Calculated properties

When Zr-doped BaTiO3 perovskite (1 Zr replacing Ti per 8 f.u.) (relaxed to zero stress) is calculated with r²SCAN+rVV10 (remark: not checked against measurements), the total energy relative to the perovskite end members (0.875 BaTiO3 + 0.125 BaZrO3) is 5.0 meV per formula unit.